We ran r2SCAN+rVV10 shifted to the HSE06 gap on Cs2RbNpBr6 (space group P2_1/c) and found that its long-wavelength index of refraction is 1.66, its high-frequency dielectric constant is 2.74, its optical constant n at 589 nm is 1.68, its birefringence in the long-wavelength limit is 0.021, its birefringence Δn at 589 nm is 0.024 and its Abbe no. is 40.
We ran r²SCAN on eitelite Na2Mg(CO3)2 and found that its effective hole mass parallel to the ab plane is 19 m_0.